DFT results

| Crystal | Space group | System | Method | Remark | Result |
|---|---|---|---|---|---|
| PtNi2 | No. 63 | (001) face, 9.2 Å film | optB88-vdW | - | electronic density of states near the Fermi level (within about 0.2 eV) 1.655 states/eV per atom; spin polarization near the Fermi level -64.37 %; largest atomic spin magnetic moment 0.756 Bohr magnetons |
| Y3MnAl3Ge2 | No. 189 | (10-10) face, 17.9 Å film | r2SCAN meta-GGA | not the ground state | mean distance to the closest neighbouring atom 2.744 Å; height difference between the highest and lowest nuclei in the film 16.88 Å; separation of the closest pair of atoms 2.630 Å |
| Ni2AuIn4 | - | film with its surfaces parallel to the (10-11) planes, about 7 Å thick (on the ordered crystal's own axes), with Sn for the outermost In | HSE06 hybrid DFT | doubtful | electronic density of states near the Fermi level (within about 0.2 eV) 0.415 states/eV per atom |
| Cu2HfSe3 | No. 12 | (110) face, 7.5 Å film | DFT (PBEsol) | - | calculated smallest direct gap 1.029 eV |
| SrCa4Mg | P4/mmm | - | DFT (PBEsol) | - | heat of formation 0.0 eV per atom |
| BaSrTe2 | R3m | (11-20) surface, 9.4 Å film | TM | - | E_vac − E_CBM 2.4 eV |
| RbAg3Te2 | No. 12 | (110) face, 13.0 Å film | HSE06 hybrid DFT | - | calculated smallest direct gap 1.470 eV |
| Co2Pt2NiAl | No. 12 | (010) face, 7.4 Å film | HSE06 hybrid DFT | - | electron work function 4.6 eV |
| MgCd2ZnO4 | No. 12 | (010) face, 6.3 Å film | r2SCAN meta-GGA | - | surface energy γ 1.5 J m-2 |
| IrNi4 | I4/m | (101) surface, 9.0 Å film | DFT (PBEsol) | - | electron work function 4.9 eV |
| HfSe2 | No. 166 | isolated sheet, 2 layers | DFT-LDA | - | cleavage energy Ecl 0.2 J m-2 |
| Au8CuGe2 | C2/m | neutral Cu interstitial, 33-atom cell | HSE06 hybrid DFT | doubtful: the cells may differ in a second way, such as a distortion that only some of them made, so their differences needn't come from the stated change | electronic density of states near the Fermi level (within about 0.4 eV) 0.250 states/eV per atom |
| Na2TlAs | No. 11 | (010) face, 11.3 Å film | DFT (PBEsol) | - | valence band maximum below the vacuum level 3.4 eV |
| Nb2Mo6CN7 | No. 156 | - | MS0 | - | electronic density of states near the Fermi level (within about 0.4 eV) 0.300 states/eV per atom |
| MgHg2Zn2Te5 | Imm2 | - | HSE06 hybrid DFT | - | calculated band-gap energy 1.1 eV |
| InAl3P2As2 | No. 160 | - | r2SCAN meta-GGA | - | V/N 23 A^3/atom |
| W4Pt5Cu | No. 123 | (110) face, 7.7 Å film | HISS | - | electronic density of states near the Fermi level (within about 0.2 eV) 0.485 states/eV per atom |
| In3GaP2As2 | No. 115 | V_P[0] (next to 2 Ga and 2 In), 32-atom cell, from the pure elements | DFT-LDA | doubtful: it includes the strain energy of another functional's geometry | E_form 2.6 eV |
| SnMoO4 | I41md | - | DFT (PBEsol) | not the ground state | electronic density of states near the Fermi level (within about 0.4 eV) 0.290 states/eV per atom; spin polarization near the Fermi level 29.67 %; shear modulus (VRH average) 90.20 GPa; VRH-averaged elastic modulus E 237.7 GPa; elastic tensor component C11 423.4 GPa; elastic tensor component C12 28.34 GPa |
| Al2InGaTeSeS2 | No. 6 | - | HSE06 hybrid DFT | doubtful: it includes the strain energy of another functional's geometry | mixing enthalpy with respect to Pm In3GaTeSeS2 and Pm Al3GaTeSeS2 -3.763 meV per atom |
| SrHgSn | No. 186 | (11-20) face, 4.9 Å film | HSE06 hybrid DFT | - | calculated smallest direct gap 0.377 eV |
| Ba5Bi2O2 | No. 123 | Se_Bi (12-fold site), 1 in 8 | DD-r2SCANH | - | calculated maximum gap around the Fermi energy 0.594 eV; largest atomic spin magnetic moment 0.015 Bohr magnetons |
| K3Ag3Sb2 | R-3m | - | r2SCAN meta-GGA | - | V/N 31 A^3/atom |
| Sc2SbTe | P4/mmm | (110) surface, 14.5 Å film | r2SCAN meta-GGA | - | electron work function 3.5 eV |